Ni substituting for Pt in Y2Pt2Sn in P4/mbm (1 in 12) was studied in r2SCAN, where its density of states within about 0.4 eV of the Fermi level equals 0.469 states/eV per atom.
Pt3Cu2 in #164 was studied in r2SCAN, where its volume equals 14 Å³ per atom.
A neutral V_{W} center in WCr2PtN in #123 (supercell size: 40 atoms) was studied in r2SCAN, where its mean outward shift of the defect site's first shell of neighbours equals 0.002 Å and its largest shift of a host atom equals 0.150 Å.
ordered Si0.5Ge0.5Bi3O7 in #5 was studied in PBEsol, where its volume equals 13 Å³ per atom.
A film, in (001) orientation, of FeNi2 (with a thickness of about 9 Å) was studied in HSE06, where its magnetic moment equals 1.6 μB per atom.
Within r2SCAN, a neutral Zr vacancy in CuMnZrS4 in Imma (28-atom cell, from the pure elements) is found to have a formation energy of 7.4 eV.
Within LDA, LaY4Al2 in #166 (remark: doubtful: it includes the strain energy of another functional's geometry) is found to have a formation energy of -0.2 eV per atom.
RbHgBr3 in #12 was studied in PBEsol, where its lowest optical phonon at the zone centre (negative if imaginary) equals 13.50 cm⁻¹, its mean electronic relative permittivity equals 3.526 and its long-wavelength refractive index (mean over directions) equals 1.878.
Within r2SCAN, Zr4Ru in #87 is found to have a density of states within about 0.2 eV of the Fermi level of 1.054 states/eV per atom.
ferrous pyrophosphate in #14 was studied in PBEsol+DMFT, where its largest lasting moment of a d shell in the paramagnet equals 3.876 μB and its largest instantaneous moment of a d shell equals 3.893 μB.
A Zn_{Pt} center (site 2 of 2) in Fe3C-type Pt3Si (1/24 substitution) was studied in HSE06, where its density of states within about 0.4 eV of the Fermi level equals 0.241 states/eV per atom.
Within HSE06, a neutral Ti_{Co} center in Ti2Co in #140 (supercell size: 24 atoms) is found to have a density of states within about 0.4 eV of the Fermi level of 0.808 states/eV per atom.
Within HSEsol, a Cr_{Ir} center in iridium oxide in #136 (1/8 substitution) (remark: doubtful) is found to have a net spin moment of the cell of 0.927 μB and a largest spin moment on one atom of 0.739 μB.
The (010) surface of SrW2O6 in C2/m (8.8 Å film) was studied in r2SCAN, where its ionization energy equals 6.1 eV.
A P_{Se} center (next to 1 Cd and 3 Mg) in MgCdZnSe3 in #156 (1/12 substitution) was studied in HSE06, where its theoretical widest gap near the Fermi level equals 1.761 eV, its theoretical gap between filled and empty levels equals 0.000 eV and its largest spin moment on one atom equals 0.253 μB.
Within HLE17, a film, in (111) orientation, of Cu2P (approx. thickness 12 Å, Au instead of the outermost Cu) is found to have a theoretical band gap of 0.0 eV.
Within PBEsol, a Ti_{Ni} center in B2 nickel monoaluminide (1/16 substitution) is found to have a density of states within about 0.4 eV of the Fermi level of 0.550 states/eV per atom, a spin polarisation near the Fermi level of -1.61 %, a net spin moment of the cell of 1.3 μB and a largest spin moment on one atom of 0.604 μB.
Within optPBE-vdW, Hf3Zn2(101) in #123 (9.5 Å thin film) (remark: doubtful: it includes the strain energy of another functional's geometry) is found to have a surface energy of 1.9 J/m².
Within PBEsol+DMFT, a Sb_{Ge} center in Zr4NiGe in #97 (1/4 substitution) is found to have a largest lasting moment of a d shell in the paramagnet of 0.077 μB and a largest instantaneous moment of a d shell of 1.049 μB.
MnPdGa2 in #123 was studied in PET-OMat-S (machine-learned potential) (remark: without LO-TO splitting), where its highest zone-center phonon equals 229 cm⁻¹.
Sr2AlBiO6 in #87 was studied in r2SCAN (remark: doubtful), where its hole mass (harmonic mean over directions) equals 1.288 m_e.
An Au_{Ca} center in K2NiF4-type dicalcium silicate (1/10 substitution) was studied in HSE06, where its theoretical widest gap near the Fermi level equals 2.840 eV, its theoretical gap between filled and empty levels equals 1.119 eV, its net spin moment of the cell equals 1 μB and its largest spin moment on one atom equals 0.489 μB.
PtAgCu2(110) in #123 (5.9 Å thin film) was studied in r2SCAN, where its work function equals 4.9 eV.
Within r2SCAN, a neutral Pd vacancy (11-fold site) in SrPd6Si4 in P-6m2 (33-atom cell) is found to have a mean outward shift of the defect site's first shell of neighbours of -0.033 Å and a largest shift of a host atom of 0.130 Å.
A neutral V_{P} center (site 7 of 7) in ordered GaP0.875As0.125 in #8 (32-atom supercell, referenced to the pure elements) was studied in HSE06 (remark: doubtful: it includes the strain energy of another functional's geometry), where its formation energy equals 3.8 eV.
P substituting for S in CoAl2S4 in I41/amd (1 in 16) was studied in CAM-B3LYP (remark: not the ground state; doubtful: the moment doesn't fit the electron count, so bands are partly filled on this k-mesh), where its theoretical widest gap near the Fermi level equals 1.444 eV, its theoretical gap between filled and empty levels equals 0.000 eV, its net spin moment of the cell equals 11.5 μB and its largest spin moment on one atom equals 2.558 μB.
Within PBEsol, the (10-10) surface of Ti2ZnN in P63/mmc (10.3 Å film) is found to have a density of states within about 0.2 eV of the Fermi level of 0.675 states/eV per atom.
Sn substituting for Sb in Y2Pt9Sb in P4/mmm (1 in 4) was studied in SevenNet-0 (machine-learned potential), where its substitution energy equals -0.6 eV.
Zn2OSe in #122 was studied in PBEsol, where its electron effective mass equals 0.09 electron masses.
Within SOGGA, the (110) surface of CdHg2Se2Te in Cmc21 (19.8 Å film) (remark: doubtful: it includes the strain energy of another functional's geometry) is found to have a surface energy of 0.2 J/m².
Within PET-OMat-S (machine-learned potential), a neutral V_{Cu} center in MnCu3Te4 in #215 (32-atom supercell, referenced to the pure elements) is found to have a formation energy of 0.6 eV.
Within r2SCAN, Cs2VOF5(100) in #107 (6.2 Å thin film) is found to have a surface energy of 0.1 J/m².